| formula | symmetry | system | method | remark | theoretical band gap [eV] | experiment |
|---|---|---|---|---|---|---|
| delta′-Ti₂N | - | - | DFT (PBEsol) | - | 0.00 | - |
| Mg₂Ag₃Hg intermetallic | P3̄m1 | - | DFT-LDA | - | 0.00 | - |
| BaAg₂Pd intermetallic | Cmcm | - | DFT (PBEsol) | - | 0.00 | - |
| ZrCl₂Br₂ | P2/c | - | HSE06+D3 | - | 4.20 | - |
| Sr₂OTe | P4/nmm | - | DFT (PBEsol) | doubtful: two programs disagree under PBEsol | 1.81 | - |
| ordered Ba₂SbAs₀.₅P₀.₅Sn | Pm | periodic 1/1 multilayer | r2SCAN0 | - | 0.96 | - |
| cerium tin oxide (CeSnO₄) | P4/mmm | periodic 1/1 multilayer | r2SCAN meta-GGA | - | 1.17 | - |
| ordered TaSi₀.₅Ge₁.₅ | Amm2 | - | HSE06 hybrid DFT | - | 0.00 | TaSi0.5Ge1.5 (alloy): band gap = 0 eV (metallic, no gap) |
| Po3AsP | P2/m | 1 + 1 superlattice | HSE06+D3(BJ) | - | 0.00 | - |
| MnPd₂Pt₂Ni₃ intermetallic | I4mm | periodic 1/1 multilayer | r2SCAN meta-GGA | - | 0.00 | - |
| Ti3Ag3Pt2 | R-3m | 1 + 1 superlattice | mBEEF | - | 0.00 | - |
| TiGaRuIr intermetallic | R3̄m | periodic 4/4 multilayer | HSE06 hybrid DFT | - | 0.00 | - |